First-principles data

1. gas-phase dissociative ionization e⁻ + InH(OtBu) → InH + OtBu⁺ (rearranged) + 2 e⁻: r2SCAN-D4//ωB97X-D3(BJ) (remark: not checked against measurements) thermodynamic threshold (T = 0 K) 7.94 eV
2. gas-phase dissociative ionization e⁻ + SiMe2(SMe) → SiMe(SMe) + CH3⁺ + 2 e⁻: PBE0-D3(BJ)//ωB97X-D3(BJ) (remark: not checked against measurements) thermodynamic threshold (T = 0 K) 12.26 eV
3. gas-phase dissociative ionization e⁻ + IrCp(CO)(PMe3) → IrCp(CO) + PMe3⁺ + 2 e⁻: r2SCAN-D4//ωB97X-D3(BJ) (remark: not checked against measurements; a ground state's spin is unsure) thermodynamic threshold (T = 0 K) 10.62 eV
4. appearance of I⁺ from gaseous PbI3 under electron impact (co-products: PbI2 + 2 e⁻): B2GP-PLYP-D3(BJ)//ωB97X-D3(BJ) (remark: not checked against measurements) thermodynamic threshold (T = 0 K) 10.92 eV
5. SiH3⁻ formation via Se atom loss upon electron attachment to gas-phase Se(SiH3): r2SCAN-D4//ωB97X-D3(BJ) (remark: not checked against measurements) thermodynamic threshold (T = 0 K) 1.88 eV
6. gas-phase dissociative electron attachment e⁻ + GeMe(OMe)3 → GeMe(OMe)2⁻ + OCH3: r2SCAN-D4//ωB97X-D3(BJ) (remark: not checked against measurements) thermodynamic threshold (T = 0 K) 1.76 eV
7. gas-phase dissociative electron attachment e⁻ + GaMe(OiPr) → Ga(OiPr) + CH3⁻: PBE0-D3(BJ)//ωB97X-D3(BJ) (remark: not checked against measurements) thermodynamic threshold (T = 0 K) 1.01 eV
8. the gas-phase dissociative electron attachment e⁻ + InCl(PH3) → In(PH3) + Cl⁻: CCSD(T)//ωB97X-D3(BJ) (remark: not checked against measurements) thermodynamic threshold (T = 0 K) 0.96 eV
9. gas-phase dissociative ionization e⁻ + AlH2(iBu) → AlH2⁺ + iBu + 2 e⁻: B2GP-PLYP-D3(BJ)//ωB97X-D3(BJ) (remark: not checked against measurements) thermodynamic threshold (T = 0 K) 10.31 eV
10. gas-phase dissociative ionization e⁻ + SnH3(vinyl) → SnH2(vinyl) + H⁺ + 2 e⁻: ωB97M-V//ωB97X-D3(BJ) (remark: not checked against measurements) thermodynamic threshold (T = 0 K) 16.64 eV
11. gas-phase dissociative electron attachment e⁻ + Mo(O)MeCl → Mo(O)Me⁻ + Cl: CCSD(T)//ωB97X-D3(BJ) (remark: not checked against measurements; some of this molecule's thresholds have a large triples correction; a ground state's spin is unsure) thermodynamic threshold (T = 0 K) 3.51 eV
12. gas-phase dissociative electron attachment e⁻ + Al(iPr)Cl → Al(iPr) + Cl⁻: PBE0-D3(BJ)//ωB97X-D3(BJ) (remark: not checked against measurements) thermodynamic threshold (T = 0 K) 0.29 eV
13. the gas-phase dissociative electron attachment e⁻ + AlH(NiPr2) → AlH + NiPr2⁻: ωB97M-V//ωB97X-D3(BJ) (remark: not checked against measurements) thermodynamic threshold (T = 0 K) 1.50 eV
14. gas-phase dissociative ionization e⁻ + AlMe → Al⁺ + CH3 + 2 e⁻: CCSD(T)//ωB97X-D3(BJ) (remark: not checked against measurements) thermodynamic threshold (T = 0 K) 9.01 eV
15. gas-phase ion-pair formation e⁻ + GaCl2(NMe3) → GaCl2⁻ + NMe3⁺ + e⁻: PBE0-D3(BJ)//ωB97X-D3(BJ) (remark: not checked against measurements) thermodynamic threshold (T = 0 K) 5.77 eV
16. dissociative attachment process e + POF2 → O⁻ + PF2 in the gas phase: CCSD(T)//ωB97X-D3(BJ) (remark: not checked against measurements) thermodynamic threshold (T = 0 K) 3.71 eV
17. gas-phase dissociative ionization e⁻ + c-C3H6 → C3H5⁺ (SMILES [CH]1CC1) (rearranged) + H + 2 e⁻, parent molecule: cyclopropane: r2SCAN-D4//ωB97X-D3(BJ) thermodynamic threshold (T = 0 K) 11.43 eV
18. RuHF2⁺ + F + 2e⁻ channel in electron ionization of gaseous RuHF3: CCSD(T)//ωB97X-D3(BJ) (remark: not checked against measurements; a ground state's spin is unsure) thermodynamic threshold (T = 0 K) 13.76 eV
19. gas-phase dissociative electron attachment e⁻ + ZnEt(NHtBu) → ZnEt⁻ + NHtBu: B2GP-PLYP-D3(BJ)//ωB97X-D3(BJ) (remark: not checked against measurements) thermodynamic threshold (T = 0 K) 2.61 eV
20. gas-phase dissociative ionization e⁻ + ZnH(NMe2) → Zn(NMe2) + H⁺ + 2 e⁻: ωB97M-V//ωB97X-D3(BJ) (remark: not checked against measurements) thermodynamic threshold (T = 0 K) 16.97 eV
21. dissociative attachment process e + WBr2 → Br⁻ + WBr in the gas phase: PBE0-D3(BJ)//ωB97X-D3(BJ) (remark: not checked against measurements) thermodynamic threshold (T = 0 K) 0.62 eV
22. the gas-phase dissociative ionization e⁻ + Sb(OEt) → Sb + OEt⁺ (rearranged) + 2 e⁻: B2GP-PLYP-D3(BJ)//ωB97X-D3(BJ) (remark: not checked against measurements) thermodynamic threshold (T = 0 K) 8.80 eV
23. the gas-phase dissociative ionization e⁻ + TaHF4 → TaHF3⁺ + F + 2 e⁻: CCSD(T)//ωB97X-D3(BJ) (remark: not checked against measurements) thermodynamic threshold (T = 0 K) 13.72 eV
24. gas-phase dissociative electron attachment e⁻ + GeMeF3 → GeMeF2⁻ + F: B2GP-PLYP-D3(BJ)//ωB97X-D3(BJ) (remark: not checked against measurements) thermodynamic threshold (T = 0 K) 3.08 eV
25. dissociative attachment process e + SiF(NCO) → F⁻ + Si(NCO) in the gas phase: r2SCAN-D4//ωB97X-D3(BJ) (remark: not checked against measurements) thermodynamic threshold (T = 0 K) 2.93 eV
26. the gas-phase dissociative electron attachment e⁻ + AlMe2(OSiH3) → AlMe(OSiH3) + CH3⁻: PBE0-D3(BJ)//ωB97X-D3(BJ) (remark: not checked against measurements) thermodynamic threshold (T = 0 K) 3.45 eV
27. the gas-phase ion-pair formation e⁻ + CrOCl → CrCl⁺ + O⁻ + e⁻: r2SCAN-D4//ωB97X-D3(BJ) (remark: not checked against measurements) thermodynamic threshold (T = 0 K) 12.20 eV
28. gas-phase dissociative electron attachment e⁻ + SnCl3(StBu) → SnCl3⁻ + StBu: B2GP-PLYP-D3(BJ)//ωB97X-D3(BJ) (remark: not checked against measurements) thermodynamic threshold (T = 0 K) -1.25 eV
29. the gas-phase dissociative ionization e⁻ + i-C3F7I → CF3CICF3⁺ + F + 2 e⁻, parent molecule: heptafluoro-2-iodopropane: B2GP-PLYP-D3(BJ)//ωB97X-D3(BJ) (remark: this method's mean absolute error is over its lab check's limit) thermodynamic threshold (T = 0 K) 13.52 eV
30. gas-phase dissociative electron attachment e⁻ + InMe2(Me-amd) → InMe2⁻ + Me-amd, Me-amd: N,N'-dimethylacetamidinato: B2GP-PLYP-D3(BJ)//ωB97X-D3(BJ) (remark: not checked against measurements) thermodynamic threshold (T = 0 K) 2.55 eV
31. gas-phase electron-impact dissociative ionization e + RuCl2(OH) → RuCl2⁺ + OH + 2e: B2GP-PLYP-D3(BJ)//ωB97X-D3(BJ) (remark: not checked against measurements; a ground state's spin is unsure) thermodynamic threshold (T = 0 K) 12.11 eV
32. gas-phase ion-pair formation e⁻ + Si(NMe2) → Si⁺ + NMe2⁻ + e⁻: ωB97M-V//ωB97X-D3(BJ) (remark: not checked against measurements) thermodynamic threshold (T = 0 K) 11.36 eV